Within r2SCAN meta-GGA, hexagonal Sc2BN3 (space group P6_3mc) (remark: doubtful) is found to have a hole effective mass (harmonic mean over directions) of 4.306 mₑ.

Within GGA-PBEsol, rhombohedral ZnHg6SeTe6 (space group R3m) (+1% [0001] uniaxial strain) is found to have an atomic volume of 33.0 Å^3/atom.

monoclinic PbSi7 (space group Pm) was studied in GGA-PBE, where its mass density equals 3.729 g/cm³, its mean nearest-neighbor separation equals 2.401 Å, its unit cell dimension a equals 7.991 Å, its b-axis lattice constant equals 3.976 Å, its length of lattice vector c equals 11.99 Å and its β (conventional cell) equals 109.3 deg.

rhombohedral MoTa3S6 (space group R3) was studied in r2SCAN meta-GGA (remark: doubtful: the average over energy may be far from the value at the Fermi level itself, and can even change the other way), where its density of states N(E) averaged over approximately EF ± 0.2 eV equals 0.543 states/eV per atom.

orthorhombic Mo2W3Nb (space group Amm2) (+0.75% [010] uniaxial strain) was studied in PET-MAD-S 1.6 (machine-learned potential), where its strain energy per atom equals 0.674 meV per atom and its uniaxial tensile stress (negative in compression) equals 1.826 GPa.

orthorhombic FeThSe3 (space group Cmcm) was studied in SevenNet-l3i5 (machine-learned potential), where its atomic volume equals 20.5 Å^3/atom.

Within rev-vdW-DF2, WVSe2Te2 (space group P3m1) is found to have a magnetization M of 0.14 μB per atom.

α-LiH2N (space group I-4) (+0.75% shear strain between [001] and [110]) was studied in GGA-PBEsol, where its strain energy per atom equals 0.020 meV per atom and its shear stress equals 0.110 GPa.

cubic MoSi (space group P2_13) was studied in GGA-PBE, where its density of states N(E) averaged over approximately EF ± 0.2 eV equals 0.686 states/eV per atom.

cubic TiCoF6 (space group Fm-3m) was studied in r2SCAN meta-GGA (remark: not the ground state), where its formation energy from the elements equals -3.09 eV atom⁻¹.

Within GGA-PBEsol, monoclinic Al3CuNiCo (space group Pm) (ε_biax = -0.75% in the (010) plane) is found to have an atomic volume of 11.9 Å^3/atom.

CuInO3 (space group R3m) was studied in GGA-PBE, where its density of states N(E) averaged over approximately EF ± 0.2 eV equals 0.384 states/eV per atom.

Within GGA-PBE, monoclinic NbTaS5 (space group Cm) is found to have a mean first-shell distance at the S site of 2.347 Å.

A nanosheet of SnZrS2Se2 (uniaxial strain of -2% parallel to the shortest primitive vector) was studied in GGA-PBE, where its 2D uniaxial stress σ (positive in tension) equals -1.376 N/m.

Within PBE+D3(BJ), Mo4S7Se (space group Cm) (-1.6% biaxial strain in the (100) plane) is found to have an atomic volume of 17.1 Å^3/atom.

InAlO3 (space group I4/mcm) was studied in DFT-LDA, where its me* equals 0.23 mₑ.